Calculated properties

r2SCAN meta-GGA gives Sr2RhCu3 (Fmmm, #69) a resistivity times mean free path along worst axis of 32.7 ×10⁻¹⁶ Ω m².
r2SCAN meta-GGA gives MnRuSi2 (Pmma) a resistivity times mean free path along worst axis of 18.6 ×10⁻¹⁶ Ω m² and a spin polarisation of current of -4 %.
r2SCAN meta-GGA gives Fe2RhIr3 (Cmcm, #63) a resistivity times mean free path along worst axis of 15.2 ×10⁻¹⁶ Ω m².
r2SCAN meta-GGA gives Sc5Sn3 (P6_3/mcm, #193) a resistivity times mean free path along worst axis of 39.7 ×10⁻¹⁶ Ω m².